Simulation summary

gas-phase ion-pair formation e⁻ + LaMe2(OH) → LaMe(OH)⁺ + CH3⁻ + e⁻ by B2GP-PLYP-D3(BJ)//ωB97X-D3(BJ) (remark: not checked against measurements) → 0 K thermochemical threshold energy 7.72 eV
the gas-phase dissociative ionization e⁻ + Rh(CO)2 → Rh(CO)⁺ + CO + 2 e⁻ by B2GP-PLYP-D3(BJ)//ωB97X-D3(BJ) (remark: not checked against measurements) → 0 K thermochemical threshold energy 9.58 eV
the gas-phase dissociative electron attachment e⁻ + Ru(EtCp)(dmpd) → Ru(EtCp)⁻ + dmpd, dmpd: 2,4-dimethylpentadienyl by r2SCAN-D4//ωB97X-D3(BJ) (remark: not checked against measurements; a ground state's spin is unsure) → 0 K thermochemical threshold energy 4.44 eV
dissociative ionization of gaseous Ni(CO)(PF3) to Ni(PF3)⁺ + CO + 2e⁻ by electron impact by r2SCAN-D4//ωB97X-D3(BJ) (remark: not checked against measurements) → 0 K thermochemical threshold energy 9.98 eV
the gas-phase dissociative ionization e⁻ + GaH(OMe)2 → Ga(OMe)2⁺ + H + 2 e⁻ by ωB97M-V//ωB97X-D3(BJ) (remark: not checked against measurements) → 0 K thermochemical threshold energy 10.79 eV
gas-phase dissociative ionization e⁻ + MoMeF → MoF⁺ + CH3 + 2 e⁻ by ωB97M-V//ωB97X-D3(BJ) (remark: not checked against measurements) → 0 K thermochemical threshold energy 10.30 eV
gas-phase ion-pair formation e⁻ + Si(NMe2)(OMe)2 → Si(NMe2)(OMe)⁺ + OCH3⁻ + e⁻ by CCSD(T)//ωB97X-D3(BJ) (remark: not checked against measurements) → 0 K thermochemical threshold energy 9.32 eV
the gas-phase dissociative electron attachment e⁻ + Ga(vinyl)3 → Ga(vinyl)2 + C2H3⁻ by PBE0-D3(BJ)//ωB97X-D3(BJ) (remark: not checked against measurements) → 0 K thermochemical threshold energy 3.00 eV
H-loss channel forming Sn(NH2)3⁻ in DEA to gaseous SnH(NH2)3 by r2SCAN-D4//ωB97X-D3(BJ) (remark: not checked against measurements) → 0 K thermochemical threshold energy 0.90 eV
the gas-phase dissociative ionization e⁻ + ZrF3Cl → ZrF2Cl + F⁺ + 2 e⁻ by CCSD(T)//ωB97X-D3(BJ) (remark: not checked against measurements) → 0 K thermochemical threshold energy 23.99 eV
gas-phase dissociative ionization e⁻ + Fe(CO)3(CNMe) → Fe(CO)2(CNMe)⁺ + CO + 2 e⁻, CNMe: methyl isocyanide by B2GP-PLYP-D3(BJ)//ωB97X-D3(BJ) (remark: not checked against measurements; a ground state's spin is unsure; spin-contaminated) → 0 K thermochemical threshold energy 7.59 eV
gas-phase ion-pair formation e⁻ + SiMe3(NEtMe) → SiMe3⁻ + NEtMe⁺ (rearranged) + e⁻ by PBE0-D3(BJ)//ωB97X-D3(BJ) (remark: not checked against measurements) → 0 K thermochemical threshold energy 8.36 eV